DFT results

Task: estimate the r²SCAN with spin–orbit coupling result for ZrI4 [C2/c].
Answer: energy separation of the spin-split valence bands 0.00 meV, valence-band linear Rashba/Dresselhaus spin-splitting coefficient 0.00 eV Å, conduction-electron spin splitting 0.00 meV and spin-splitting coefficient αCB 0.00 eV Å

Task: estimate the r²SCAN+U result for Ni3Sb(PO4)4 [Pm].
Answer: intraband plasma frequency 0.30 eV, √⟨v_F²⟩ 0.90 ×10⁵ m/s, ρλ 571 ×10⁻¹⁶ Ω m², min. plasma freq. 0.04 eV, ħω_p (max) 0.38 eV and ρλ product along the best axis 335 ×10⁻¹⁶ Ω m²

Task: estimate the r²SCAN result for Hf2NbGe [P4/mmm].
Answer: average partial charge on hafnium by Bader partitioning 0.93 e, average partial charge on niobium by Bader partitioning -0.41 e and average partial charge on germanium by Bader partitioning -1.44 e

Q: What does r²SCAN+rVV10 give for Pb2(HF2)F3 [Cmcm]?
A: The density-of-states mass md* for holes is 3.1 mₑ, the effective DOS Nv (T = 300 K) is 1.4e+20 cm^-3 and the valence-band separation Ev1 − Ev2 is 0.22 eV.

Task: estimate the r²SCAN+rVV10 result for Ba12RhAu5 [C2/m].
Answer: Fermi-level DOS including spin-orbit effects 0.74 per eV per atom

Task: estimate the r²SCAN with spin–orbit coupling result for C13H14BrNO [P21].
Answer: energy separation of the spin-split valence bands 0.00 meV and conduction-electron spin splitting 0.00 meV

Q: What does r²SCAN give for Sr5In2Sn [I4/mcm]?
A: The mean atoms-in-molecules (AIM) basin volume for Sr is 25.6 Å3, the mean atoms-in-molecules (AIM) basin volume for In is 53.3 Å3 and the mean atoms-in-molecules (AIM) basin volume for Sn is 75.9 Å3.

Task: estimate the r²SCAN+rVV10 result for CsGdMnSe3 [Cmcm].
Answer: m*_DOS (electrons) 3.8 mₑ, effective DOS Nc (T = 300 K) 1.8e+20 cm^-3, separation between the lowest conduction band and the next one of the same spin 0.02 eV, mh* 3.8 mₑ, density-of-states mass md* for holes 6.6 mₑ and effective DOS Nv (T = 300 K) 4.2e+20 cm^-3